Computed values

HSE06-D3(BJ) on r²SCAN+rVV10 geometries gives a SnSSe/ZrS2 van der Waals bilayer sliding from AbC AbC to AbC BcA stacking, upper SnSSe layer with Se facing ZrS2, S facing vacuum and Sn in between (sites lettered from the bottom, anions in capitals, strained to a common lattice) (remark: not checked against measurements) a change in the electrostatic potential discontinuity, top-side minus bottom-side vacuum of -35.1 mV and a switchable 2D polarization (half the absolute change in out-of-plane dipole moment per unit area) of 0.156 pC/m.
HSE06-D3(BJ) on r²SCAN+rVV10 geometries predicts that a SnS2-supported SnSSe layer (S-Sn-Se bottom to top) under the AbC AcB → AbC BaC sliding transition (sites lettered from the bottom, anions in capitals, strained to a common lattice) (remark: not checked against measurements) has a change in the electrostatic potential discontinuity, top-side minus bottom-side vacuum of -17.4 mV and a switchable 2D polarization (half the absolute change in out-of-plane dipole moment per unit area) of 0.077 pC/m.
HSE06-D3(BJ) on r²SCAN+rVV10 geometries predicts that a 0°-aligned GaSe bilayer with one layer shifting laterally from AbbA BccB to AbbA CaaC registry (at -2% biaxial strain, sites lettered from the bottom, anions in capitals) (remark: not checked against measurements) has a change in the electrostatic potential discontinuity, top-side minus bottom-side vacuum of 31.3 mV and a switchable 2D polarization (half the absolute change in out-of-plane dipole moment per unit area) of 0.139 pC/m.